First-principles data

Crystal, System, Functional, Remark, Result
surface reaction Mo(CH3)F4_ads → MoF4_ads + CH3_ads over Mo(110), -, r²SCAN+rVV10//rev-vdW-DF2, this method puts whole depositions too far uphill, energy of reaction with all species adsorbed separately -0.96 eV
intact N2 molecule in the interstitial space of amorphous In–Ga–Zn oxide (In/Ga/Zn = 10/1/1), "at a site beside a void where it rests at charge 0 as an N2 molecule, with N bonded to Zn at 2.47 Å, and N bonded to In at 2.63 Å, Fermi level at the conduction band minimum, against N2 gas", DD-PBE0, a learned potential made the glass; not checked against measurements; without dispersion; one site in one model, formation energy of the defect in the 0 charge state 1.19 eV
amorphous indium-gallium oxide (2:1 In:Ga), "O atom (bonded to 2 In and 1 Ga; 2.91 Å from the defect) at an O vacancy holding two H (charge +2; as one H on metal and a hydroxyl; the missing O was bonded to 3 In and 1 Ga; nearest metals In at 2.1 Å, Ga at 2.1 Å, In at 2.4 Å, In at 2.6 Å and In at 3.3 Å)", LAK on r²SCAN geometries, such values missed their lab check; a learned potential made the glass, electric quadrupole coupling constant C_Q of the O-17 nucleus 5.03 MHz
AlH2Cl on Al-terminated θ-CuAl2(001), -, r²SCAN+rVV10//rev-vdW-DF2, the same calculation in rev-vdW-DF2 missed its lab check on binding energies, harmonic free energy of adsorption at 10 Pa and 200 °C -0.79 eV; harmonic free energy of adsorption at 10 Pa and 300 °C -0.54 eV; harmonic free energy of adsorption at 10 Pa and 400 °C -0.28 eV